We ran r2SCAN+rVV10 on a shorted capacitor of wurtzite AlN (0001) between Al(111) electrodes (10 cation planes thick, fcc Al strained to fit the film, abrupt single-domain model) (remark: not checked against measurements) and found that its mean out-of-plane polar cation–anion displacement δz in the bulk crystal is 0.59 Å.

We ran r2SCAN+rVV10 on a shorted capacitor of wurtzite Al0.67Sc0.33N (0001) on Pt(111) and under Ti-ended TiN(111) (8 cation planes thick, ordered alloy with zigzag chains of the rarer cation, fcc Pt and rock-salt TiN strained to fit the film, abrupt single-domain model, polarized toward the top interface) (remark: not checked against measurements) and found that its mean out-of-plane polar cation–anion displacement δz in the bulk crystal is 0.50 Å.

When an orthorhombic (Pca2_1) Hf0.5Zr0.5O2(001) ferroelectric capacitor with Ir(111) electrodes at zero bias (8 cation planes in the ordered alloy film, lattice mismatch taken up by straining the fcc iridium, sharp-interface monodomain model, polarization relative to the cubic fluorite parent) is calculated with r2SCAN+rVV10 (remark: not checked against measurements), the mean out-of-plane polar cation–anion displacement δz in the bulk crystal is 0.29 Å.

When a shorted Hf0.5Zr0.5O2-based FeCAP (Pca21 phase, (001) orientation) with CoSi2(001) electrodes terminated by silicon (8 cation layers thick, ordered alloy, fluorite-type CoSi2 strained to match the film, abrupt interfaces, single domain, polarization referenced to cubic fluorite) is calculated with r2SCAN+rVV10 (remark: not checked against measurements), the mean out-of-plane polar cation–anion displacement δz in the bulk crystal is 0.29 Å.

We ran r2SCAN+rVV10 on (0001)-oriented wurtzite Al0.67Sc0.33N between short-circuited (001)-oriented TiN electrodes (film thickness 8 cation planes, less abundant cation ordered in zigzag chains, rock-salt-structured TiN strained in-plane to match the film, atomically sharp interfaces, single-domain state) (remark: not checked against measurements) and found that its mean out-of-plane polar cation–anion displacement δz in the bulk crystal is 0.50 Å.

When a tetragonal PbTiO3(001) film (space group P4mm) between two short-circuited SrO-terminated SrRuO3(001) electrodes (13 cation planes thick, ending in TiO2, cubic perovskite SrRuO3 strained to fit the film, abrupt single-domain model, polarity named as it started) is calculated with r2SCAN+rVV10 (remark: not checked against measurements), the mean out-of-plane polar cation–anion displacement δz in the bulk crystal is 0.41 Å.

When (0001)-oriented wurtzite-type Al0.75Sc0.25N between B-terminated TiB2(0001) electrodes at zero bias (t = 8 cation layers, ordered zigzag chains of minority cations, TiB2 (AlB2 type) strained to film, monodomain, abrupt interfaces) is calculated with r2SCAN+rVV10 (remark: not checked against measurements), the mean out-of-plane polar cation–anion displacement δz in the bulk crystal is 0.55 Å.

We ran r2SCAN+rVV10 on a shorted capacitor of polar (Pca21) ZrO2 (111) between N-ended WN(0001) electrodes (6 cation planes thick, NiAs-type WN strained to fit the film, abrupt single-domain model, polarization counted from cubic fluorite) (remark: not checked against measurements) and found that its mean out-of-plane polar cation–anion displacement δz in the bulk crystal is 0.17 Å.

When a tetragonal BaTiO3(001) film (space group P4mm) between two short-circuited RuO2-terminated SrRuO3(001) electrodes (9 cation planes thick, ending in BaO, cubic perovskite SrRuO3 strained to fit the film, abrupt single-domain model, polarity named as it started) is calculated with r2SCAN+rVV10 (remark: not checked against measurements), the mean out-of-plane polar cation–anion displacement δz in the bulk crystal is 0.14 Å.

When a short-circuited metal-insulator-metal stack of hexagonal wurtzite AlN(0001) with VO2-terminated SrVO3(001) on both sides (8 cation layers in the film, cubic perovskite-type SrVO3 strained to the film's in-plane lattice, sharp-interface monodomain model) is calculated with r2SCAN+rVV10 (remark: not checked against measurements), the mean out-of-plane polar cation–anion displacement δz in the bulk crystal is 0.59 Å.

We ran r2SCAN+rVV10 on a ferroelectric Pca2_1 Hf0.5Zr0.5O2(001) film sandwiched between N-terminated TaN(111) electrodes under short-circuit conditions (8 cation planes thick, ordered alloy, rock-salt TaN strained to fit the film, abrupt single-domain model, polarization counted from cubic fluorite, polarity named as it started) (remark: not checked against measurements) and found that its mean out-of-plane polar cation–anion displacement δz in the bulk crystal is 0.29 Å.

When a shorted capacitor of polar (Pca21) HfO2 (001) between Mo(110) electrodes (6 cation planes thick, bcc Mo strained to fit the film, abrupt single-domain model, polarization counted from cubic fluorite) is calculated with r2SCAN+rVV10 (remark: not checked against measurements), the mean out-of-plane polar cation–anion displacement δz in the bulk crystal is 0.29 Å.